| Crystal | Symmetry | System | Functional | a-axis lattice constant [Å] | Cell parameter along the c axis [Å] | Average bond length at the dopant site (6 nearest neighbors) [Å] | Change in average atomic volume [%] |
|---|---|---|---|---|---|---|---|
| SnPb₂Se₂Te | P3m1 | substitutional Cu impurity at the Sn site, 1 out of 4 | r2SCAN meta-GGA | 4.363 | 10.85 | 2.861 | -2.283 |
| 2H-tungsten ditelluride | - | substitutional Zr impurity at the W site, 1 out of 8 | r²SCAN+rVV10 | 3.578 | 14.14 | 2.840 | 1.696 |